- Sr6CaZr(BO3)6 [R-3]: DFT-HSE06 computed least direct gap 6.18 eV
- Gd4NiHf2O12 [P1]: DFT-r2SCAN (remark: the magnetic order is undecided) largest atomic moment 6.83 μB, magnetisation 0.00 T, lead of parallel spins over the best other order -2 meV per magnetic atom
- Zn3Al2Sn3As8 [I-43m]: a learned potential, on slabs that it relaxed and DFT didn't mean surface energy of the equilibrium shape, from slabs that a learned potential relaxed and DFT didn't 0.78 J/m², share of the equilibrium shape on its main form of face, from slabs that a learned potential relaxed and DFT didn't 98 %, flatness of the equilibrium shape, from slabs that a learned potential relaxed and DFT didn't 1, elongation of the equilibrium shape, from slabs that a learned potential relaxed and DFT didn't 1, sphericity of the equilibrium shape, from slabs that a learned potential relaxed and DFT didn't 0.95
- Ag3Cu4O8 [P-1], (100) facet: DFT-r2SCAN surface energy 0.40 J/m2